Simulation summary

## zincblende HgSe, compare: structure
RPBE against the same structure results
energy in RPBE above the lower structure in its try's report: 42 meV per atom

## trigonal ThCu$_2$P$_2$ in P$\bar{3}$m1
r2SCAN meta-GGA results
density: 7.74 g/cm³
energy above competing phases: 27 meV/atom
cohesive energy: 4.98 eV/atom

## tetragonal TaAs in I4$_1$md, (105) surface plane
r2SCAN+rVV10 results
surface energy: 2.37 J/m²

## monoclinic Rb$_2$CaHf$_{11}$N$_{16}$ in P2$_1$/c
HSE06 hybrid DFT results
calculated band gap: 2.60 eV

## rhombohedral KTh$_2$PaAs$_4$ in R$\bar{3}$m, (0001) surface plane, another cut
r2SCAN meta-GGA results
surface energy: 0.76 J/m²

## SiGe:Ga (20% Ge, N_Ga = 10^19.15 cm⁻³, T$_{growth}$ = 900 °C)
VASP (PBEsol with hybrid band edges) results
log10 of the holes per cm³: 19.15
acceptor level: 0.0361 eV

## Li8HgCd3Cl16 in Pm
r2SCAN+rVV10 results
energy of formation: -1.73 eV per atom

## 2H-SiC film 10 microns thick doped at 2 x 10^16 cm^-3
Quantum ESPRESSO (PBE) results
remark: an upper limit
log10 of the tunnelling current at breakdown: -20 A/cm²

## orthorhombic ScGaN$_2$ in Pmc2$_1$, (110) surface plane
HSE06, with the vacuum from r2SCAN results
ionisation energy by HSE06: 5.27 eV
electron affinity by HSE06: 1.61 eV

## rhombohedral LuInO$_3$ in R$\bar{3}$
GGA-PBEsol results
net moment: 0.00 μB per atom

## tetragonal YUO$_4$ in P4/mmm
r2SCAN meta-GGA results
remark: the magnetic order is undecided
largest atomic moment: 0.96 μB
magnetisation: 0.15 T
size of the spin polarisation at Fermi level: 100 %
lead of parallel spins over the best other order: 0.0 meV per magnetic atom

## trigonal RhPd$_8$B in P$\bar{3}$1m
r2SCAN meta-GGA results
largest atomic moment: 1.38 μB
magnetisation: 0.22 T
size of the spin polarisation at Fermi level: 64 %
lead of parallel spins over the best other order: 8 meV per magnetic atom

## triclinic Pb(AsF$_6$)F$_3$ in P$\bar{1}$
optB86b-vdW results
net moment: 0.00 μB per atom

## trigonal CaZrTeO$_6$ in P312
r2SCAN meta-GGA results
density: 4.78 g/cm³
energy above competing phases: 43 meV/atom
cohesive energy: 5.52 eV/atom

## YNiIn2 in Cmcm, interstitial H
r2SCAN meta-GGA results
binding energy of one added H atom: 0.21 eV
volume that one added H atom takes up: 1.9 Å³
change of the cell's net moment with one H atom added: 0.00 μB

## cubic Pa$_3$Np in Pm$\bar{3}$m, (100) surface plane
GGA-PBE results
work function: 3.41 eV